Crystal	Symmetry	Case	Theory	Remark	Result
tetragonal Ba2Cs2AsSb	P4mm	pressurized to 0.5 GPa	HSE	-	calculated min. direct gap 1.574 eV
Sc2S3	R-3c	-	r²SCAN	-	atomic volume 21.2 Å³/atom
tetragonal Ga2AgTa	P4/mmm	-	MACE-MPA-0 (machine-learned potential)	-	atomic volume 16.5 Å³/atom
tetragonal NaClF	I4/mmm	-	GGA-PBEsol	-	static dielectric constant 7.5
rhombohedral Al2ScRhS6	R-3	-	vdW-DF2	-	formation energy per atom -1.21 eV atom⁻¹
tetragonal Ga2CuV	P4/mmm	-	PET-OMAD-S (machine-learned potential)	without LO-TO splitting	highest phonon wavenumber at q = 0 (without LO–TO splitting) 282 1/cm
cubic ZnAg2Sc	Fm-3m	-	HISS	-	calculated energy band gap 0.00 eV
Mg3Ga	Pm-3m	-	GGA-PBEsol	-	elastic stiffness constant C44 26.66 GPa; VRH Poisson's ratio 0.277; longitudinal sound velocity vl (polycrystalline) 5.077 km s⁻¹; vt (polycrystal) 2.819 km s⁻¹; Debye temperature derived from elastic moduli 344.2 K
orthorhombic Cs2H2FCl3	Fmm2	-	r²SCAN	-	lowest optical phonon frequency at Γ (imaginary shown as negative) 19.35 1/cm; average ε∞ 2.298; long-wavelength index of refraction (isotropic average) 1.516
PtPbS2Se	C2/m	on the lattice of PtGeS2Se	rVV10	-	average nearest-neighbor distance 2.454 Å; mean distance between the lead site and the 4 closest atoms 2.626 Å
hexagonal RhP (rhodium monophosphide)	P6_3/mmc	-	DFT-LDA	-	near-Fermi-level density of states (DOS, window half-width ≈ 0.2 eV) 0.578 states/eV per atom; average band velocity magnitude at EF 5.708 10⁵ m/s
orthorhombic perovskite yttrium indium oxide	-	-	r²SCAN	-	lattice parameter a 5.808 Å; lattice parameter b 8.119 Å; unit-cell edge length c 5.484 Å; density ρ 6.466 g cm⁻³; average nearest-neighbor distance 2.166 Å; d_min(In–first shell) 2.131 Å